Simulation summary

r2SCAN run on Mg2Ga3AlO8 [C2/m] finished: calculated maximum bandgap in the neighbourhood of the Fermi energy = 3.795 eV, calculated energy separation between the highest filled and lowest empty states = 3.795 eV
HSE06 run on Rb4Cl3Br [I4/mmm] finished: calculated maximum bandgap in the neighbourhood of the Fermi energy = 5.825 eV, calculated energy separation between the highest filled and lowest empty states = 5.825 eV
LC-ωPBE run on BaTiAs2O8 [P-3], N at the O position (NO) (4-fold site), 1 in 24 (remark: doubtful) finished: calculated maximum bandgap in the neighbourhood of the Fermi energy = 7.950 eV, calculated energy separation between the highest filled and lowest empty states = 7.950 eV
HSE06 run on CsMnCrF6 [P312], neutral native Cr interstitial (Cr_i), 27-atom cell finished: calculated maximum bandgap in the neighbourhood of the Fermi energy = 3.119 eV, calculated energy separation between the highest filled and lowest empty states = 3.119 eV, net spin magnetic moment per cell = 30 μB, max. atomic spin moment ms = 4.639 μB
r2SCAN+rVV10 run on ZnGa2SnN4 [Pmm2], neutral N vacancy (VN) (next to 2 Ga and 2 Zn), 32-atom cell finished: calculated maximum bandgap in the neighbourhood of the Fermi energy = 1.445 eV, calculated energy separation between the highest filled and lowest empty states = 0.000 eV
r2SCAN+rVV10 run on ScCu2InO4 [C2/m] finished: calculated maximum bandgap in the neighbourhood of the Fermi energy = 1.487 eV, calculated energy separation between the highest filled and lowest empty states = 1.487 eV
WC run on α-quartz germanium(IV) oxide [P3121], Se at the O position (SeO), 2.08% Se finished: calculated maximum bandgap in the neighbourhood of the Fermi energy = 1.957 eV, calculated energy separation between the highest filled and lowest empty states = 1.957 eV [expt.: undoped GeO2 (hexagonal, quartz type, P3121): band gap 6.6 eV]
TM run on TiWO5 [Pmm2] finished: calculated maximum bandgap in the neighbourhood of the Fermi energy = 0.428 eV, calculated energy separation between the highest filled and lowest empty states = 0.428 eV
r2SCAN run on CdZn5Se4Te2 [Cm] finished: calculated maximum bandgap in the neighbourhood of the Fermi energy = 1.129 eV, calculated energy separation between the highest filled and lowest empty states = 1.129 eV
r2SCAN+rVV10 run on Cd5ZnS5Se [Cm], As at the S position (AsS) (site 1 of 5), 20% As (remark: doubtful) finished: calculated maximum bandgap in the neighbourhood of the Fermi energy = 0.409 eV
HLE17 run on Li3RhH4 [Cmcm], Pt at the Rh position (PtRh), 1 in 8 finished: calculated maximum bandgap in the neighbourhood of the Fermi energy = 1.166 eV, calculated energy separation between the highest filled and lowest empty states = 0.000 eV
PBEsol+SOC run on Li8PtO6 [R-3] finished: calculated maximum bandgap in the neighbourhood of the Fermi energy = 2.244 eV, calculated energy separation between the highest filled and lowest empty states = 2.244 eV